First-principles data

Task: estimate the r2SCAN+rVV10 result for monolayer MoTe2 on Tl(10-10).
Answer: ideal work of separation (unrelaxed) 0.414 J/m^2, interfacial separation d_int 3.17 Å, work function Φ of the contact 3.67 eV and sheet-induced vacuum level shift 0.383 eV

Q: What does r2SCAN+rVV10 with HSE06 band edges give for RbCl(110) on InP(110)?
A: The valence band offset ΔEv (positive if lower in InP) is -3.01 eV and the conduction band offset ΔEc (positive if lower in InP) is 1.90 eV.

Q: What does HSE06+SOC give for the interface of Ga₀.₅₆₂₅In₀.₄₃₇₅As with In₀.₁₈₇₅Al₀.₈₁₂₅As₀.₈₇₅Sb₀.₁₂₅ on In₀.₈₁₂₅Al₀.₁₈₇₅As(001)?
A: The conduction band offset ΔEc (positive if lower in Ga0.5625In0.4375As) is 0.857 eV, the valence band offset ΔEv (positive if lower in In₀.₁₈₇₅Al₀.₈₁₂₅As₀.₈₇₅Sb₀.₁₂₅) is 0.246 eV, the calculated band gap of Ga0.5625In0.4375As is 0.365 eV and the calculated band gap of In₀.₁₈₇₅Al₀.₈₁₂₅As₀.₈₇₅Sb₀.₁₂₅ is 1.47 eV.

Task: estimate the r2SCAN+rVV10 with HSE06 band edges result for BeS(100) on TbN(100) (remark: 4f levels left out).
Answer: valence band offset ΔEv (positive if lower in TbN) -0.853 eV and conduction band offset ΔEc (positive if lower in TbN) 2.50 eV